At the r2SCAN+rVV10 level, the etch step (*Si)2SiI2 + I2(g) → (*Si)SiI3 + *SiI (I2 breaking the Si-Si back bond; once the site has reacted with 1 HI) on Si(111), with one H on each top Si atom (1.15 nm² cell) shows a ΔZPE_ads (before reaction) of 0.01 eV.
At the r2SCAN+rVV10 level, the reaction Ge-O-H* + Zr(NMe2)4 → Ge-O-Zr(NMe2)3* + HNMe2 (next cycle's ligand exchange; following O-H* + GeCl4 → O-GeCl3* + HCl and then O-GeCl3* + H2O → O-GeCl2(OH)* + HCl and then O-GeCl2(OH)* + H2O → O-GeCl(OH)2* + HCl and then O-GeCl(OH)2* + H2O → O-Ge(OH)3* + HCl; the grafted Ge is bonded to one O of the surface) on α-cristobalite SiO2(101) surface with 4.9 single silanol groups/nm² (1.63 nm² surface cell) shows a ΔE_ZPE for reactant adsorption before reaction of -0.01 eV and a ZPE contribution to ΔE_rxn (separated products relative to separated reactants) of 0.03 eV.
According to r2SCAN+rVV10, the etch step *In + *AsH2 + HF(g) → *In-F + AsH3(g) (HF turning AsH2 into AsH3; once the site has reacted with 2 HF) on bare InAs(110) (1.57 nm² cell) has a ΔZPE_ads (before reaction) of 0.08 eV and a ΔE_ZPE (separated reactants → separated products) of -0.05 eV.
According to r2SCAN+rVV10, the etch step *GaBr2 + Br2(g) → *GaBr2-Br + Br (on 1 P), where Br is shared with Ga (Br2 splitting its Br-Br bond; once the site has reacted with 2 Br2) on bare (110) surface of GaP (1.25 nm² supercell) has a ΔZPE_ads (before reaction) of 0.02 eV and a zero-point term in the energy of reaction, referenced to the separated reactants of 0.01 eV.